* chromium titanium carbide CrTiC2 (R-3m): LDA (remark: doubtful) electronic DOS in a window of about ±0.2 eV centered on the Fermi energy 0.506 states/eV per atom, mean magnitude of the group velocity on the Fermi surface 2.753 10⁵ m/s
* gallium tantalum selenide GaTaSe4 (Cmmm): PBE electronic DOS in a window of about ±0.2 eV centered on the Fermi energy 0.191 states/eV per atom
* Pt4Au3 (R3m), +3% uniaxial strain along [0001], other dimensions held: LDA electronic DOS in a window of about ±0.2 eV centered on the Fermi energy 0.923 states/eV per atom, uniaxial normal stress (compression negative) 8.462 GPa
* NbWS3Te (P3m1), -3% biaxial strain in the (0001) plane: r²SCAN+rVV10 electronic DOS in a window of about ±0.2 eV centered on the Fermi energy 0.271 states/eV per atom